First-principles data

Task: estimate the rev-vdW-DF2 result for a nanosheet of vanadium oxydifluoride (Imm2, #44) (1 monolayer).
Answer: conduction band minimum below the vacuum level 6.16 eV